In2PAs, (11-20) film, about 10 Å thick ({110} on the underlying cubic axes)
functional: DFT-PBEsol
calculated band gap: 0.00 eV

beta-cobalt
functional: SCAN
magnetic moment: 1.80 μB/atom
experiment: saturation moment per atom = 1.7 μB (fcc, approximate value)

Si6As5P, 2D sheet
functional: PBE+D3(BJ)
calculated band gap: 1.65 eV

GeSi5 in P-1, C substituting for Ge, 1 in 4
functional: DFT (LDA)
remark: doubtful: it includes the strain energy of another functional's geometry
substitution energy: 1.66 eV

Zr3VC4 in Pm-3m, no. 221, Mo on the vanadium site, sublattice concentration 1/4
functional: DFT (r2SCAN)
substitution energy: 0.33 eV

niobium nitride (NbN) in I41md, no. 109, (1 1 0) surface plane, 7.2 Å thick film
functional: HSE06@PBE
calculated smallest direct gap: 0.456 eV

niobium (Nb) in I4/mmm, no. 139, neutral Nb interstitial, 32-atom supercell at +1.5% (001) epitaxial strain
functional: r2SCAN+D3(BJ)
density of states within about 0.4 eV of the Fermi level: 1.032 states/eV per atom

ScInGaN3(11-20) surface in P3m1, no. 156, 6.3 Å thick film
functional: DFT-PBEsol
surface energy: 1.87 J/m2

Li4CaMgSi2 in R3m, no. 160, neutral Li vacancy defect (next to 4 Li, 3 Mg and 3 Si), 32-atom supercell, elemental reference states
functional: SevenNet-0 (machine-learned potential)
formation energy: 0.64 eV

RuNiSi4(1 0 1) surface in P4/mmm, no. 123, 12.7 Å thick film
functional: PW91
remark: doubtful: it includes the strain energy of another functional's geometry
surface energy: 0.95 J/m2

face-centered cubic gold(1 1 1) surface, 4.7 Å thick film
functional: WC
remark: doubtful: it includes the strain energy of another functional's geometry
surface energy: 0.96 J/m2
experiment: Au (Fm-3m): mean surface energy = 1.39 J/m² (at the melting point)

wolframite-type ScNbO4 in P2/c
functional: DFT-PBE
volume: 11.9 Å³/atom

LiGeTaO5 in C2/c, no. 15, neutral Ta vacancy defect, 32-atom simulation cell
functional: DFT (LDA)
net spin moment of the cell: 5.001 μB
largest spin moment on one atom: 0.540 μB

bct indium(1 0 0) surface, 8.4 Å thick film
functional: WC
remark: doubtful: it includes the strain energy of another functional's geometry
surface energy: 0.46 J/m2
experiment: In (I4/mmm): mean surface energy = 0.63 J/m² (generally measured just below melting point)

CeHf3O8 in Pm-3m, no. 221
functional: DFT (r2SCAN)
remark: doubtful: it includes the strain energy of another functional's geometry
energy of mixing from CeO2 and HfO2 in the Fm-3m structure: 51.86 meV/atom

Ga2TeSe in P3m1, no. 156
functional: PET-OMat-S+D3(BJ) (machine-learned potential)
formation energy: -0.41 eV/atom

Ta2Mo in Fmmm, no. 69
functional: EAM (force field)
remark: without LO-TO splitting
highest zone-center phonon: 208 cm-1

TiRuO4 in Cmmm, (010) surface, 6.7 Å film
functional: DFT-PBE
surface energy: 0.47 J/m2

In3GaSe4 in Pm, no. 6, 2D sheet, N = 2 layers
functional: PBE0@PBE
calculated band gap: 2.27 eV

Fe2CoNi in Pmma, (100) surface, 5.3 Å film
functional: DFT-PBEsol
density of states within about 0.2 eV of the Fermi level: 1.182 states/eV per atom
spin polarisation near the Fermi level: -65.18 %
largest spin moment on one atom: 2.892 μB

molybdenum monocarbide (MoC) in P63/mmc, no. 194, (10-10) surface plane, 10.0 Å thick film
functional: DFT-PBEsol
surface energy: 2.50 J/m2

CuVSSe in Pmm2
functional: DFT-PBEsol
bulk modulus: 84 GPa

cristobalite-type boron arsenate(1 0 0) surface in I-4, no. 82, 4.6 Å thick film
functional: DFT-PBE
mean distance to the nearest neighbour: 1.494 Å
distance between the film's outermost nuclei: 3.084 Å
shortest distance between two atoms: 1.414 Å

ZrTi2(10-10) surface in P6/mmm, no. 191, 4.0 Å thick film
functional: DFT-PBEsol
mean distance to the nearest neighbour: 2.669 Å
distance between the film's outermost nuclei: 2.516 Å
shortest distance between two atoms: 2.516 Å